DFT results

compound & space group & measured & theory & result \\
\hline
Zn$_2$BaP$_2$ & P$\bar{3}$m1, trigonal & - & DD-r2SCANH with spin-orbit coupling & smallest vertical gap relative to the band gap E$_g$, both from DD-r2SCANH 0.32 eV \\
RhAsS & P213 & RhAsS (phase not stated): band gap 1.2 eV & HISS & calculated bandgap energy E$_g$ from HISS 2.34 eV; calculated E$_g$^dir − E$_g$ (HISS) 0.34 eV \\